Simulation summary

hexagonal Si8H3Br3 (space group P6_3) | r²SCAN | K_0 27 GPa